Calculated properties

PBEsol gives tetragonal Zn$_{4}$Ca$_{5}$Ge [#123] a lowest zone-centre optic mode frequency (negative when imaginary) of 54.40 cm⁻¹.
MACE-MPA-0 (machine-learned potential) gives trigonal Sn$_{2}$Sc$_{6}$O [#164] a lowest zone-centre optic mode frequency (negative when imaginary) of 106.0 cm⁻¹.
PET-OMAD-S (machine-learned potential) predicts that tetragonal SnIn$_{4}$Te$_{5}$ [#139] has a lowest zone-centre optic mode frequency (negative when imaginary) of 23.96 cm⁻¹.
EAM (force field) predicts that tetragonal Al$_{6}$Ag [#139] has a lowest zone-centre optic mode frequency (negative when imaginary) of 59.81 cm⁻¹.
PBEsol gives trigonal Au$_{6}$Ca$_{2}$Sb [#164] a lowest zone-centre optic mode frequency (negative when imaginary) of 30.49 cm⁻¹.
PET-MAD-S 1.6+D3(BJ) (machine-learned potential) predicts that rhombohedral Te$_{2}$As$_{2}$Se [#166] has a lowest zone-centre optic mode frequency (negative when imaginary) of 36.23 cm⁻¹.
PET-OMat-S (machine-learned potential) gives CaLaNi4Ge2 [P-6m2] a lowest zone-centre optic mode frequency (negative when imaginary) of 48.85 cm⁻¹.
PET-OMAD-S (machine-learned potential) predicts that tetragonal Rh$_{5}$NbMg$_{4}$ [#123] has a lowest zone-centre optic mode frequency (negative when imaginary) of 63.32 cm⁻¹.
PBEsol predicts that Ru4RhAl5 [P4/m] has a lowest zone-centre optic mode frequency (negative when imaginary) of 135.3 cm⁻¹.
PET-OMAD-S (machine-learned potential) gives monoclinic CdLiRbS$_{2}$ [#12] a lowest zone-centre optic mode frequency (negative when imaginary) of 43.74 cm⁻¹.
PBEsol gives trigonal Bi$_{2}$Sn$_{2}$Cu$_{3}$Au [#156] a lowest zone-centre optic mode frequency (negative when imaginary) of 51.58 cm⁻¹.
EAM (force field) predicts that tetragonal CuAgCo$_{2}$ [#139] (remark: doubtful: it relaxed to a cell whose proportions differ from the given one's by over 8%) has a lowest zone-centre optic mode frequency (negative when imaginary) of 130.9 cm⁻¹.
PBEsol gives CdTiTeO6 [P312] a lowest zone-centre optic mode frequency (negative when imaginary) of 78.82 cm⁻¹.
MACE-MPA-0 (machine-learned potential) predicts that rhombohedral Al$_{2}$Cu$_{2}$Co$_{3}$ [#160] has a lowest zone-centre optic mode frequency (negative when imaginary) of 59.68 cm⁻¹.
SevenNet-0 (machine-learned potential) predicts that trigonal AgCo$_{3}$Ir$_{2}$ [#156] has a lowest zone-centre optic mode frequency (negative when imaginary) of 39.32 cm⁻¹.
PBEsol gives monoclinic BiPbO$_{2}$F [#11] a lowest zone-centre optic mode frequency (negative when imaginary) of 57.59 cm⁻¹.